tetragonal AgReO4 (001) [I41/a, tetragonal] (thickness t = 11.6 Å) was studied in rSCAN (remark: doubtful: it includes the strain energy of another functional's geometry), where its surface energy equals 0.3 J/m².

ZrV [Pm-3m] was studied in DFT (PBEsol), where its calculated band gap equals 0.0 eV.

Measurements on CdSe (P63mc) find an electron affinity of 4.95 eV (approximate value). Within WC, wurtzite CdSe (10-10) [P63mc, hexagonal] (thickness t = 11.4 Å) is found to have an electron affinity of 4.6 eV.

Within DFT (PBEsol), trigonal MgHg2S3 (11-20) [P3m1, trigonal] (thickness t = 8.2 Å) is found to have an ionization potential of 5.9 eV.

monoclinic YInGe2O7 [C2, monoclinic] was studied in PBE0@PBE, where its calculated band gap equals 5.2 eV.

Substitutional Al on the Zn site in monoclinic MnZnS2 [Cm, monoclinic] (1/8 substitution) was studied in DFT (LDA) (remark: doubtful), where its net spin moment of the cell equals 0.084 μB and its largest spin moment on one atom equals 3.879 μB.

Within rigid-ion Morse (force field), monoclinic SnGeO4 (001) [P21/c, monoclinic] (thickness t = 7.6 Å) is found to have a surface energy of 1.9 J/m².

ZrTiSeS5 [Pm] was studied in DFT (r2SCAN), where its calculated smallest direct gap equals 0.941 eV.

Within DFT (r2SCAN), substitutional Nb on the Zr site in AuBe5-type ZrNi5 (1/4 substitution) (remark: doubtful) is found to have a density of states within about 0.4 eV of the Fermi level of 0.868 states/eV per atom, a spin polarisation near the Fermi level of -42.57 % and a net spin moment of the cell of 5.386 μB.

Within DFT (LDA), 2H-LaBr2 [P63/mmc] is found to have a density of states within about 0.2 eV of the Fermi level of 1.423 states/eV per atom.

orthorhombic Ta2CSe (010) [Imm2, orthorhombic] (thickness t = 6.4 Å) was studied in DFT (r2SCAN), where its work function equals 4.7 eV.

The (001) surface of TiMo2Si6 [C222] (13.0 Å film) was studied in PET-OMat-S (machine-learned potential), where its surface energy equals 1.8 J/m².